First-principles data

Formula  Symmetry  System  measured  Theory  Remark  Result
lithium-doped CuI containing 20 mol% CuBr, with a dopant concentration of 10^16.5 cm⁻³, grown at 350 °C and anion share 1  -  -  -  HSE (33% exact exchange) with PBEsol spin-orbit shift  -  acceptor ionization energy 0.167 eV
CoSbS (cobalt antimony sulfide)  P21/c  -  CoSbS (pararammelsbergite type, Pbca): density = 6.97 g/cm³ (298 K, ordered, X-ray density)  r2SCAN+rVV10  -  calculated density 7.00 g/cm^3; signed distance to the hull of all other phases (positive above) 16 meV atom⁻¹; E_coh per atom 4.01 eV atom⁻¹; electronic DOS g(EF) 0.05 per eV per atom
alpha-zirconium nitride chloride  -  -  -  r2SCAN+rVV10  -  heat of formation -2.1 eV atom⁻¹
rock-salt strontium oxide  Fm-3m  -  smallest direct gap = 5.79 eV (NaCl type, single crystal, 2 K, direct gap at X point)  evGW0 from r2SCAN  -  evGW0 direct band gap 6.00 eV
ScO (scandium monoxide)  Fm-3m  no spin  -  r2SCAN meta-GGA  -  calculated density 4.61 g/cm^3; E_coh per atom 6.55 eV atom⁻¹; electronic DOS g(EF) 0.453 per eV per atom
HF with trifluoroacetic acid, 200 °C, 5000 Pa  -  -  -  Ours   (PBE-D3)  the pressure is the additive's, beside 1,000 Pa of HF  helper TS energy on nitride -0.64 eV; fractional contribution of the additive to the nitride etch rate 0.97; log10 of the nitride etching rate in nm min⁻¹ 0.97; log₁₀(selectivity for nitride) 5.35
BaNaHTe  P-6m2  -  -  r2SCAN+rVV10  -  calculated density 4.62 g/cm^3; signed distance to the hull of all other phases (positive above) 42 meV atom⁻¹; E_coh per atom 3.21 eV atom⁻¹
Cs2PdBr4 (cesium tetrabromopalladate(II))  P42/mnm  (101) surface  -  r2SCAN+rVV10  -  E_surf 0.1 J/m^2
strained Si(111) (+1%) functionalized with ⅔ monolayer of F and ⅓ monolayer of H  -  -  -  GGA-PBEsol  -  E_grafting -0.548 eV per site
ScGa2AlO6  R3  -  -  r2SCAN meta-GGA  -  magnetic moment per atom 0.0 Bohr magnetons per atom
HfO2: polar orthorhombic HfO2 with 2 H added, in charge state +2, structure 683e0c  -  -  -  Ours   (PBEsol)  -  ΔE vs. initial structure -0.65 eV
AlNi7Sb2 (311) surface  C2/m  -  -  learned potential, on a structure that it relaxed and DFT didn't  -  E_ads(C) (MLIP relaxation and energy) 1.86 eV; E_ads(O) (MLIP relaxation and energy) -0.37 eV; E_ads(C) − E_ads(O) (MLIP relaxation and energies) 2.23 eV
Sn2VNb4Ge  I4/mcm  -  -  r2SCAN meta-GGA  -  calculated bandgap 0.0 eV
PdBa2H  R-3m  -  -  GGA-PBEsol  -  magnetic moment per atom 0.0 Bohr magnetons per atom
AlZrPd2 (01-18) surface  R-3m  -  -  r2SCAN meta-GGA  -  E_surf 1.8 J/m^2
ZnTe with 3% MgTe, doped with 10^18.3 cm⁻³ P, grown at 1000 °C with anion share 0.55 and 10^0 bar of hydrogen, annealed at 450 °C  -  -  -  VASP (PBEsol with hybrid band edges)  in holes, at the solubility limit  log₁₀ of the upper limit on doping in cm⁻³ 19.07